Calculated properties

crystal, space group, case, theory, result
MgMo2O7 (magnesium molybdenum oxide), P2_1/c, C interstitial (C_i), "the study of a defect (r²SCAN, against HSE06's band edges)", "defect formation energy at mid-gap under the most favorable growth conditions 3.87 eV; ΔE_f of the interstitial (E_F at mid-gap, μ of the pure element) 1.93 eV"
As2 Se1 Te2, R-3m, Ni-on-As substitution (Ni_As), "the study of a defect (r²SCAN+rVV10, against HSE06's band edges)", defect formation energy at mid-gap under the most favorable growth conditions 0.53 eV